Calculated properties

- gas-phase reaction GeH3(OH) → GeH2(OH) + H: ωB97M(2)//PBE0-D3(BJ) reaction enthalpy for bond cleavage at 298 K 349.2 kJ/mol
- gas-phase reaction WBr6 → WBr5 + Br: ωB97M(2)//PBE0-D3(BJ) (remark: spin-orbit coupling is treated only roughly) reaction enthalpy for bond cleavage at 298 K 131.9 kJ/mol
- gas-phase reaction Ba(thd)2 → Ba(thd) + thd, thd: 2,2,6,6-tetramethyl-3,5-heptanedionato: ωB97M(2)//PBE0-D3(BJ) (remark: not checked against measurements) reaction enthalpy for bond cleavage at 298 K 476.4 kJ/mol
- gas-phase reaction BiMe2(SiH3) → BiMe2 + SiH3: CCSD(T)//PBE0-D3(BJ) (remark: not checked against measurements) reaction enthalpy for bond cleavage at 298 K 218.1 kJ/mol
- gas-phase reaction GeH2(NHMe2) → GeH2 + HNMe2: CCSD(T)//PBE0-D3(BJ) (remark: not checked against measurements) reaction enthalpy for bond cleavage at 298 K 120.1 kJ/mol
- the gas-phase reaction InMe3(NMe3) → InMe3 + NMe3: CCSD(T)//PBE0-D3(BJ) reaction enthalpy for bond cleavage at 298 K 86.3 kJ/mol
- gas-phase reaction AsCl2(OiPr) → AsCl2 + OiPr: CCSD(T)//PBE0-D3(BJ) (remark: not checked against measurements) reaction enthalpy for bond cleavage at 298 K 322.8 kJ/mol
- the gas-phase reaction Hf(OMe)4(py) → Hf(OMe)4 + pyridine, py: pyridine: CCSD(T)//PBE0-D3(BJ) (remark: not checked against measurements) reaction enthalpy for bond cleavage at 298 K 66.8 kJ/mol